Computed values

The (100) surface of FePt (iron platinum) (C2/m) (8.6 Å thick) was studied in PBEsol, where its surface energy equals 2.03 J m-2.
Within r2SCAN+D4, the (111) surface of antifluorite dipotassium polonide (14.3 Å thick) (remark: doubtful: it includes the strain energy of another functional's geometry) is found to have a surface energy of 0.16 J m-2.
Within SevenNet-l3i5 (machine-learned potential), the (010) surface of BaPtAuBiSb (P21/m) (9.6 Å thick) is found to have a surface energy of 0.36 J m-2.
Within optB88-vdW, the (001) surface of Ta2AlO6 (P42/mnm) (17.9 Å thick) (remark: doubtful: it includes the strain energy of another functional's geometry) is found to have a surface energy of 1.74 J m-2.
Within PBEsol, the (100) surface of Pt2Au (I4/mmm) (7.0 Å film) is found to have a surface energy of 1.87 J m-2.
Within MS1, the (010) surface of SnTiO3 (P21/m) (5.6 Å thick) (remark: doubtful: it includes the strain energy of another functional's geometry) is found to have a surface energy of 0.62 J m-2.
The (001) surface of La8PdSn2 (C2/m) (12.9 Å film) was studied in AM05 (remark: doubtful: it includes the strain energy of another functional's geometry), where its surface energy equals 1.02 J m-2.
Within r²SCAN, the (001) surface of Sr2NF (Fd-3m) (13.2 Å film) is found to have a surface energy of 0.54 J m-2.
Within PBEsol, the (100) surface of Si2C (disilicon carbide) (I-4m2) (8.1 Å thick) is found to have a surface energy of 1.56 J m-2.
The (010) surface of MgPd6Ag5 (Cmmm) (6.0 Å film) was studied in EAM (force field), where its surface energy equals 1.31 J m-2.
Within r2SCAN+rVV10, the (100) surface of CdSnWO6 (P42nm) (4.8 Å thick) is found to have a surface energy of 1.14 J m-2.
The (100) surface of PtPd3Ni4 (I4/mmm) (9.4 Å thick) was studied in WC (remark: doubtful: it includes the strain energy of another functional's geometry), where its surface energy equals 2.16 J m-2.
Within r2SCAN+SOC, the (001) surface of TaPt2Pd (Pmmn) (14.5 Å film) is found to have a surface energy of 1.95 J m-2.
The (010) surface of BaCu2Al (Pmmn) (3.5 Å thick) was studied in r²SCAN, where its surface energy equals 1.01 J m-2.
Within SCAN, the (100) surface of RuAl2 (Fddd) (3.5 Å film) (remark: doubtful: it includes the strain energy of another functional's geometry) is found to have a surface energy of 2.38 J m-2.
The (101) surface of AuGaSe2 (I-42m) (5.1 Å thick) was studied in PBEsol, where its surface energy equals 0.31 J m-2.